First-principles data

one-shot HSE06 on r2SCAN+rVV10 orbitals and geometries gives a free-standing (-111) slab of monoclinic (P21/c) HfO2 with 6 cation layers (bare, doped with 2 Lu for Hf and 1 O vacancy per 44 Å² cell, dopants in the second cation layer) (remark: not checked against measurements) a solution energy (taking up bixbyite Lu2O3 and giving off monoclinic HfO2) of 0.540 eV per Lu.